A substitutional Ca impurity at the Au site in Au2Nb3 (space group I4/mmm, no. 139) (1 out of 10) was studied in HSE06 hybrid DFT, where its substitution energy equals 1.46 eV. Within r2SCAN meta-GGA, a substitutional S impurity at the O site in NbLaPO (space group P4/nmm, no. 129) (1 out of 8) (remark: doubtful) is found to have a substitution energy of 4.34 eV. Sn substituting for Cr (site 1 of 2) in TiCrN2 (space group P-3m1) (1 in 12) was studied in DFT (PBEsol) (remark: not the ground state), where its substitution energy equals 3.35 eV. A substitutional Hg impurity at the Al site in Al2RhZr6 (space group P-62m, no. 189) (1 out of 6) was studied in DFT (PBEsol) (remark: doubtful), where its substitution energy equals 0.52 eV. Within r2SCAN+rVV10, Te substituting for Br in CsTlBr2 (space group R-3m) (1 in 14) is found to have a substitution energy of 3.02 eV. Within DFT (PBEsol), a substitutional N impurity at the O site (site 3 of 3) in Ti2LaKO6 (space group P4/mmm, no. 123) (1 out of 24) is found to have a substitution energy of 5.43 eV. Within vdW-DF-C09, a substitutional Sr impurity at the Ba site in Zn4Mg4Ba3 (space group I-42m, no. 121) (1 out of 9) (remark: doubtful: it includes the strain energy of another functional's geometry) is found to have a substitution energy of -0.01 eV. A substitutional Au impurity at the Ru site in Al5RuSc (space group P4/mmm, no. 123) (1 out of 4) was studied in PET-OMat-S (machine-learned potential), where its substitution energy equals 0.80 eV. Within r2SCAN meta-GGA, a substitutional B impurity at the C site (site 1 of 3) in Zr6C5 (space group C2/m, no. 12) (1 out of 15) is found to have a substitution energy of 1.31 eV. A substitutional Au impurity at the Mg site in CuYMg (space group Pbcm, no. 57) (1 out of 8) was studied in r2SCAN+SOC, where its substitution energy equals -1.39 eV. Fe substituting for Pt in K3PtH5 (space group P4/mbm) (1 in 4) was studied in HSE06 hybrid DFT (remark: doubtful: it includes the strain energy of another functional's geometry), where its substitution energy equals 2.75 eV. Within PET-OMat-S (machine-learned potential), a substitutional Ta impurity at the Se site in AlAgSe2O8 (space group C2/m, no. 12) (1 out of 8) is found to have a substitution energy of -6.45 eV. Within r2SCAN meta-GGA, a substitutional Ge impurity at the N site (6-fold site) in HfZnN2 (space group P3m1, no. 156) (1 out of 18) (remark: doubtful) is found to have a substitution energy of 4.59 eV. A substitutional P impurity at the N site (5-fold site) in Nb4N5 (space group I4/m, no. 87) (1 out of 20) was studied in MS-B86bl (remark: doubtful: it includes the strain energy of another functional's geometry), where its substitution energy equals 2.67 eV. Within DFT-LDA, a substitutional In impurity at the Bi site in BiPt2Se3 (space group R-3m, no. 166) (1 out of 4) (remark: doubtful: it includes the strain energy of another functional's geometry) is found to have a substitution energy of -0.47 eV. Ga substituting for Zn in ZnSnAsSb (space group Cc) (1 in 8) was studied in r2SCAN+D3(BJ) (remark: doubtful), where its substitution energy equals 0.44 eV. A substitutional Zn impurity at the Ga site in Ga3RhSc2 (space group P63/mmc, no. 194) (1 out of 18) was studied in HSE06 hybrid DFT, where its substitution energy equals 0.43 eV. Within r2SCAN meta-GGA, a substitutional S impurity at the O site (3-fold site) in Ni4MgO8 (space group R-3m, no. 166) (1 out of 16) (remark: not the ground state) is found to have a substitution energy of 1.22 eV. A substitutional Pb impurity at the In site (9-fold site) in In3AuCo (space group P3m1, no. 156) (1 out of 18) was studied in HSE06 hybrid DFT, where its substitution energy equals 0.82 eV. Pt substituting for Au in YRhAuAg (space group Pmmm) (1 in 8) was studied in PET-MAD-S 1.6 (machine-learned potential), where its substitution energy equals -0.62 eV. A substitutional Ni impurity at the Al site in beta-Mn-type Al2Mo3C (1 out of 8) was studied in r2SCAN meta-GGA, where its substitution energy equals -0.66 eV. Within HSE06 hybrid DFT, Bi substituting for Si in Co3Al3Si (space group R-3m) (1 in 4) (remark: doubtful: it includes the strain energy of another functional's geometry) is found to have a substitution energy of 2.57 eV. Within HSE06 hybrid DFT, S substituting for Cl (next to 1 V) in K2VCl3F (space group Immm) (1 in 15) (remark: not the ground state) is found to have a substitution energy of 1.78 eV. Within rVV10, a substitutional Bi impurity at the Te site (10-fold site) in La2STe2 (space group Cmc21, no. 36) (1 out of 12) (remark: doubtful: it includes the strain energy of another functional's geometry) is found to have a substitution energy of 2.17 eV. A substitutional Pb impurity at the In site in In3Au3Sb (space group R-3, no. 148) (1 out of 12) was studied in HSE06 hybrid DFT (remark: doubtful: it includes the strain energy of another functional's geometry), where its substitution energy equals 0.21 eV. Within r2SCAN meta-GGA, a substitutional Rb impurity at the Cs site in TaCs2Br2I4 (space group C2/m, no. 12) (1 out of 8) is found to have a substitution energy of 0.25 eV. A substitutional S impurity at the Te site (next to 1 Be) in Cd4BeTe5 (space group Cm, no. 8) (1 out of 15) was studied in MACE-MPA-0 (machine-learned potential), where its substitution energy equals -0.36 eV. A substitutional Br impurity at the Se site in InSbSe2 (space group R-3m, no. 166) (1 out of 14) was studied in rev-vdW-DF2 (remark: doubtful: it includes the strain energy of another functional's geometry), where its substitution energy equals -0.08 eV. A substitutional Sb impurity at the Te site (next to 3 Cd and 1 Zn) in Zn4CdSe2Te3 (space group Cm, no. 8) (1 out of 9) was studied in SevenNet-l3i5 (machine-learned potential), where its substitution energy equals 1.13 eV. A substitutional Y impurity at the In site in hexagonal GaInO3 (space group P63/mmc, no. 194) (1 out of 6) was studied in MACE-MPA-0 (machine-learned potential), where its substitution energy equals -4.81 eV. Within r2SCAN meta-GGA, a substitutional Br impurity at the Se site in SnPbSSe (space group P21/m, no. 11) (1 out of 8) (remark: doubtful: the cells may differ in a second way, such as a distortion that only some of them made, so their differences needn't come from the stated change) is found to have a substitution energy of 0.18 eV. Within HSE06 hybrid DFT, a substitutional Mn impurity at the Li site in LiRb2As (space group Cmcm, no. 63) (1 out of 8) (remark: doubtful: it includes the strain energy of another functional's geometry) is found to have a substitution energy of 0.71 eV.